DFT results

We ran SCAN+rVV10 on CuSn [P6/mmm] (remark: doubtful) and found that its density of states within about 0.2 eV of the Fermi level is 0.393 states/eV per atom.
We ran BEEF-vdW on hafnium dodecaboride (HfB12) [Fm-3m, #225] and found that its formation energy is -0.20 eV per atom.